Task: estimate the r2SCAN+rVV10 result for a free-standing (100) film of 6 cation layers cut from rutile (P42/mnm) SnO2 (2×1 cell, with 2 HCl taken up on each face per 30 Å² cell) (remark: not checked against measurements).
Answer: mean cation q$_{Bader}$ (cation layer 1 from the surface, two-face average) 2.54 e, mean cation q$_{Bader}$ (cation layer 2 from the surface, two-face average) 2.60 e and mean cation q$_{Bader}$ (cation layer 3 from the surface, two-face average) 2.60 e

Q: What does HISS give for an Os-for-Zr substitution in monoclinic zirconium(IV) oxide (space group No. 14) (spin state with total moment 1 μB for defect charge -1 and 0 μB for defect charge -2) (remark: such values missed their lab check)?
A: The Franck-Condon photoionization energy for electron release from charge -2 is 2.13 eV.

Task: estimate the DFT-r2SCAN result for a freestanding 1.29 nm (100) film of NiAl (nickel monoaluminide) (space group No. 221) (9 atomic layers, Al-terminated on both sides, ordered N adlayer of 6.1 atoms/nm² on the top surface, T = 300 K, transport along [010]) (remark: not checked against measurements).
Answer: ballistic conductance per unit width G/W 13.9 G₀/nm, Sharvin conductance per unit area 0.835 ×10¹⁵ S/m², ratio of ballistic conductance per cross-sectional area to that of the bulk 0.845, σ/σ$_{bulk}$ (same constant τ) 0.728 and ballistic conductance normalised by that of the bare film for the same transport direction 0.901

Q: What does HSE06 on r2SCAN geometries give for an O atom (bonded to 1 In and 2 Ga; 3.79 Å from the defect) at interstitial H (charge +1; as a hydroxyl; nearest metals Ga at 2.4 Å, In at 2.5 Å, Ga at 2.7 Å, Ga at 2.8 Å and In at 3.2 Å) in amorphous In-Ga-Zn oxide (In:Ga:Zn = 2:2:1) (remark: such values missed their lab check; a learned potential made the glass)?
A: The ¹⁷O quadrupolar coupling constant C_Q is 5.60 MHz.

Q: What does r2SCAN ΔSCF on r2SCAN+rVV10 geometries give for a surface Ru atom (bonded to O and 9 Ru, and to C of the adsorbate; 1.0 Å below the adsorbate-free surface's top heavy atom; one of 2 alike) beside reacted AlMe3 (split into C2H6Al (on O and Ru) and CH3 (on Ru)) on Ru(0001) slab with an ordered (2×2) overlayer of O adatoms in threefold hcp positions (¼ monolayer) (adsorption density 0.99 nm⁻²) (remark: its lab check passed, but had no case like this; other products may be lower)?
A: The Ru 3d5/2 XPS peak position on a Fermi-referenced binding-energy scale calibrated with one measured line is 280.10 eV, the Ru 3d5/2 BE shift from the substrate signal is 0.11 eV, the initial-state contribution to the substrate-referenced ruthenium 3d5/2 binding-energy shift is 0.18 eV and the final-state term of ΔE$_{B}$(Ru 3d5/2) relative to the substrate peak is -0.07 eV.

Q: What does PBEsol (partly with r2SCAN force constants) + T-matrix and Boltzmann transport give for a S-for-O substitution in MgO (magnesium monoxide) (neutral point defects, number density 1·10²⁰ cm⁻³) (remark: the same calculation in r2SCAN missed its lab check)?
A: The lattice thermal conductivity at room temperature with a boundary scattering length of 20 nm is 16.2 W/(m K), the lattice thermal conductivity at room temperature with a boundary scattering length of 100 nm is 25.2 W/(m K) and the lattice thermal conductivity at room temperature with a boundary scattering length of 1000 nm is 34.0 W/(m K).

Q: What does PBEsol on r2SCAN+rVV10 geometries give for Zr-doped SrTiO$_{3}$ perovskite (1 Zr replacing Ti per 4 f.u.) (pseudomorphic (001) layer, equibiaxial strain -3%, crystal symmetry P4, pseudocubic axis convention a ≤ b) (remark: not checked against measurements; for one orientation of the dopants)?
A: The ⟨Z*$_{aa}$⟩ of Ti is 6.96 e, the average Z*$_{bb}$(Ti) is 6.96 e, the site-averaged BEC of Ti along c is 5.60 e, the ⟨Z*$_{aa}$⟩ of O is -3.11 e, the average Z*$_{bb}$(O) is -3.11 e and the site-averaged BEC of O along c is -2.80 e.

Task: estimate the r2SCAN+rVV10 result for ZrO$_{2}$ (polar orthorhombic, No. 29) doped with Mg and Mo on 3.12% and 3.12% of the cation sites respectively (stress-free, one Zr$_{30}$MgMoO$_{64}$ SQS, monodomain, 1 = long axis, 3 = polarization direction with fluorite as the nonpolar reference) (remark: not checked against measurements).
Answer: piezoelectric strain constant d$_{33}$ -2.9 pm/V, piezoelectric strain constant d$_{31}$ -5.3 pm/V, piezoelectric strain constant d$_{32}$ -3.3 pm/V, piezoelectric strain constant d$_{15}$ -4.2 pm/V, piezoelectric strain constant d$_{24}$ 9.0 pm/V and d33,f piezo coefficient of a clamped thin film (c-axis direction) -5.23 pm/V

Task: estimate the harmonic transition-state theory on RPBE//rev-vdW-DF2 result for Cl loss from SiCl$_{3}$N(C(CH$_{3}$)(NCH(CH$_{3}$)$_{2}$))(CH(CH$_{3}$)$_{2}$)* to give SiCl$_{2}$N(C(CH$_{3}$)(NCH(CH$_{3}$)$_{2}$))(CH(CH$_{3}$)$_{2}$)* + Cl* on NiSi(111) (Ni/Si-terminated).
Answer: log10 of the backward rate constant in site⁻¹ s⁻¹ at 300 °C and unit coverages -10.7 and reactive sticking coefficient at 300 °C (log10) -26.2

Q: What does DD-PBE0 on HSE06 geometries give for a vacancy of Si in β-Si3N4 (space group P63/m) (charge -1, spin 1/2, about C1 symmetry, nucleus: N with 2 Si at 1.69 Å, with the most spin)?
A: The ¹⁴N isotropic hyperfine coupling constant is 32.7 MHz, the ¹⁴N anisotropic hyperfine constant b (A∥ = a + 2b) is 37.0 MHz, the ¹⁴N nuclear quadrupole coupling constant is 5.45 MHz and the local spin population from Voronoi analysis is 0.798 electrons.

Q: What does transition-state theory on PBEsol give for Cu adatom (single) on Cu(100), top layer Cu_3Mn in composition (remark: not checked against measurements; the added element's arrangement is assumed)?
A: The single-path hopping rate in the most favourable direction at 25 °C is 130 s⁻¹, the single-path hopping rate in the most favourable direction at 100 °C is 17000 s⁻¹, the single-path hopping rate in the most favourable direction at 250 °C is 4.2e+06 s⁻¹ and the single-path hopping rate in the most favourable direction at 400 °C is 8.9e+07 s⁻¹.

Q: What does DFT-r2SCAN give for Ga$_{2}$Mg (space group No. 194) (after r2SCAN structural relaxation)?
A: The ρ₀λ product along a (constant mean free path approximation) is 15.5 ×10⁻¹⁶ Ω m², the (ρ₀λ)_c, constant mean free path is 22.3 ×10⁻¹⁶ Ω m² and the ρλ product (constant mean free path, from the direction-averaged conductivity) is 17.3 ×10⁻¹⁶ Ω m².

Q: What does LC-ωPBE-D3(BJ)/SMD//B3LYP-D4 with no outer waters and a literature proton hydration energy give for the acid dissociation [GaCl$_{2}$(H$_{2}$O)$_{4}$]⁺(aq) ⇌ [GaCl$_{2}$(OH)(H$_{2}$O)$_{2}$](aq) + H$_{2}$O + H⁺(aq) (remark: the same calculation in ωB97M-V/SMD missed its lab check; the method's mean absolute error on like measurements is 4.1 log units)?
A: The pKa value at 25 °C is 0.0.

Q: What does a collision-limit estimate on ωB97M-V//PBE0-D3(BJ) with Lindemann falloff give for the gas-phase reaction Ir(Me-amd)(CO)2 → Ir(CO)2 + Me-amd (Me-amd: N,N'-dimethylacetamidinate) (remark: not checked against measurements; unsure, as CCSD(T) disagrees; spin-orbit coupling is treated only roughly)?
A: The decadic logarithm of the maximum rate coefficient in s⁻¹ at 300 °C in 100 Pa of N$_{2}$ is -17.2.

Q: What does binary-encounter-Bethe (BEB) theory on Hartree-Fock orbitals with an ωB97M-V threshold give for gaseous Te(iPr) (name: isopropyltellurium) (remark: not checked against measurements; a structure keeps a stray imaginary mode)?
A: The peak value of the total electron ionisation cross-section Q$_{ion}$ is 13.4 Å² and the incident electron energy at maximum ionization cross section is 64 eV.

Q: What does DFT-r2SCAN give for Si on N's site in wurtzite AlN (space group P63mc) (net spin 1 μB at charge 0 and 0 μB at charge -1) (remark: from an extrapolated curve; such barriers missed their lab check, and real ones can be far lower)?
A: The classical h⁺ capture barrier (CCD curve crossing, q$_{initial}$ = -1) is 1.32 eV.

Q: What does r2SCAN+rVV10 with HSE06 band edges give for W on Zn's site in ZnTe (space group F-43m) (with the pure elements as reservoirs) (remark: not checked against measurements)?
A: The formation energy with the Fermi level at midgap is 4.69 eV and the equilibrium charge state for a mid-gap Fermi level is 1 e.

Task: estimate the DFT-HSE06 result for a Cu-for-Hf substitution in monoclinic hafnium(IV) oxide (space group No. 14) (total spin moment of 2 μB in the -1 charge state and 1 μB in the -2 charge state, with a metastable structure in the -1 charge state) (remark: the host also self-traps holes; such energies were too low in their lab check).
Answer: vertical valence-band-to-defect transition energy, initial charge -1 2.74 eV

Q: What does r2SCAN+rVV10//rev-vdW-DF2 give for the reaction SiH3SiH2* → SiH3* + SiH2* on Ru/Si-terminated CsCl-type RuSi(110) (remark: not checked against measurements; a bond is so stretched that an adsorbate may be little more than its pieces)?
A: The Δ$_{r}$E for separately adsorbed species is 0.28 eV.

Q: What does rev-vdW-DF2//r2SCAN+rVV10 give for the etch step (*Si)SiHCl2 + HF(g) + H2O(g) → *SiH + H2O(g) + SiHCl2F(g) (HF breaking the last Si-Si back bond, with H2O as the proton's relay) on slab of Si(111) whose top-layer atoms are each capped with one H (computational cell spanning 1.15 nm² in the surface plane) (remark: not checked against measurements)?
A: The simultaneous adsorption energy of both reactant molecules (below zero when bound) is -0.77 eV, the overall reaction energy (isolated reactants to isolated products) is -0.94 eV, the reaction energy from separated reactants to adsorbed products is -1.38 eV and the E$_{des}$ (both gaseous products together) is 0.44 eV.

Task: estimate the r2SCAN+rVV10//rev-vdW-DF2 result for NbBr5 (space group Pnma) (remark: not checked against measurements).
Answer: formation enthalpy (from solid Nb and Br₂ gas) -1.27 eV atom⁻¹

Task: estimate the r2SCAN molecular dynamics result for the recoil ejection of O from the surface of bare NiO(100) (kick along the outward normal to the O atom, which has 5 O-Ni bonds to the surface and is outermost, 1.38 nm² cell at 0 K, one trajectory after a recoil of 7.579 eV).
Answer: attractive force drawing O back to the surface after 5.72 fs 1.98 eV/Å, attractive force drawing O back to the surface after 11.86 fs 3.37 eV/Å, attractive force drawing O back to the surface after 17.73 fs 3.76 eV/Å, attractive force drawing O back to the surface after 26.56 fs 2.59 eV/Å, attractive force drawing O back to the surface after 38.09 fs 1.21 eV/Å and attractive force drawing O back to the surface after 49.83 fs 0.86 eV/Å

Q: What does r2SCAN+rVV10 give for the band of the Al-O stretch of OH bonded to two Al (one mode per cell) at the reacting site after the step O-H* + MoCl5 → O-MoCl4* + HCl on hydroxylated α-Al$_{2}$O$_{3}$(0001) with a bridging OH density of 15.3 nm⁻² (cell covering 1.4 square nanometres) (remark: the product may have lower forms; less sure, as it couples to atoms that were held)?
A: The contribution of the assigned motion to the band is 60 %.

Q: What does PBE0-D3(BJ) give for the gas-phase reaction InCl2(NiPr2) → InHCl2 + iPrN=CMe2?
A: The imaginary frequency of the transition state (absolute value) is 906 cm^-1, the TS C-H bond distance (cleaving bond) is 1.583 Å, the TS In-N bond distance (cleaving bond) is 2.159 Å and the internuclear distance of the partially formed In-H bond in the activated complex is 1.898 Å.

Q: What does LAK on r2SCAN geometries give for an O atom (bonded to 1 In and 2 Ga; 3.21 Å from the defect) at an O vacancy holding one H (charge -1; as H on metal; the missing O was bonded to 2 Ga and 1 Zn; nearest metals Zn at 1.9 Å, Ga at 2.0 Å, Ga at 2.7 Å, Ga at 3.2 Å and In at 3.4 Å) in a-InGaZnO (In:Ga:Zn = 1:3:2) (remark: such values missed their lab check; a learned potential made the glass; metals trap two of the electrons, and in HSE06 such forms are almost never as stable as charge +1)?
A: The ¹⁷O quadrupolar coupling constant C_Q is 4.93 MHz.

Q: What does r2SCAN+rVV10 give for single-layer h-BN (no substrate) with Ga_B next to V_N (remark: a lower bound, as the guest's own compounds aren't counted; not checked against measurements)?
A: The zero-charge defect formation energy, boron-rich growth conditions, solid Ga as reference phase is 5.67 eV and the zero-charge defect formation energy, nitrogen-rich growth conditions, solid Ga as reference phase is 5.67 eV.

Task: estimate the r2SCAN-D4//ωB97X-D3(BJ) result for the gas-phase dissociation SiH3(CF3) → SiH2(CF3) + H (remark: not checked against measurements).
Answer: BDE at 0 K 3.76 eV

Task: estimate the ωB97M-V//ωB97X-D3(BJ) result for the gas-phase dissociation SiCl3(NEtMe)⁻ → SiCl2(NEtMe)⁻ + Cl (remark: not checked against measurements).
Answer: energy change on dissociation at 0 K 2.61 eV

Task: estimate the DFT-r2SCAN result for a Si vacancy near the interface of SiO2 on 4H-SiC(11-20) (5.3 Å into the 4H-SiC from interface 2, at a site bonded to 4 C, Fermi level at the VBM of 4H-SiC, against Si) (remark: one site in one model; not checked against measurements).
Answer: formation energy (q = -1) 8.43 eV, formation energy (q = -2) 10.42 eV, formation energy (q = -3) 12.90 eV and formation energy (q = -4) 15.81 eV

Task: estimate the scalar-relativistic MP2 result for the isolated neutral Sc–Ba diatomic system (pair energy minus the sum of the isolated-atom energies, lowest state found) (remark: not checked against measurements).
Answer: potential energy of interaction with the atoms 0.4 Å apart 3591.1 eV, potential energy of interaction with the atoms 0.45 Å apart 2623.9 eV, potential energy of interaction with the atoms 0.5 Å apart 1936.0 eV, potential energy of interaction with the atoms 0.6 Å apart 1073.5 eV, potential energy of interaction with the atoms 0.7 Å apart 640.1 eV and potential energy of interaction with the atoms 0.8 Å apart 409.2 eV

Q: What does scalar-relativistic r2SCAN give for the isolated neutral Tc–Bi diatomic system (spin-polarized (unrestricted), lowest state found)?
A: The expectation value of S² at a separation of 0.4 Å is 0.00, the expectation value of S² at a separation of 0.45 Å is 2.01, the expectation value of S² at a separation of 0.5 Å is 1.00, the expectation value of S² at a separation of 0.6 Å is 0.00, the expectation value of S² at a separation of 0.7 Å is 0.00 and the expectation value of S² at a separation of 0.8 Å is 0.00.

Task: estimate the LAK on r2SCAN geometries result for an O atom (of a hydroxyl; neighbours Zn at 2.05 Å (which has 4 O), In at 2.16 Å (5 O); H at 0.962 Å; 0.96 Å from the defect) at interstitial H (charge -1; as a hydroxyl; nearest metals Zn at 2.7 Å, In at 2.8 Å, Ga at 2.8 Å, In at 3.0 Å and Zn at 3.1 Å) in amorphous InGaZnO4 of low density (5.24 g/cm³) (remark: such values missed their lab check; a learned potential made the glass; metals trap two of the electrons, and in HSE06 such forms are almost never as stable as charge +1; includes a lasting rearrangement of the glass).
Answer: ¹⁷O quadrupolar coupling constant C_Q -7.45 MHz and EFG tensor asymmetry 0.50